Simulation summary

compound & space group & case & functional & magnetic moment [μB per atom] \\
\hline
Ba2IrO4 & P2/m & - & vdW-DF-cx & 0.10 \\
FeCo2Ga3 & P4/mmm & +3% biaxial strain parallel to (001) & DFT-LDA & 0.00 \\